Computed values

* half-Heusler RuSbV: r2SCAN meta-GGA density ρ 8.39 g cm⁻³, decomposition energy ΔEd (compound minus competing phases) 14 meV/atom, E_coh 4.82 eV per atom
* Fe15Pt (No. 221): r2SCAN meta-GGA ΔHf -0.07 eV per atom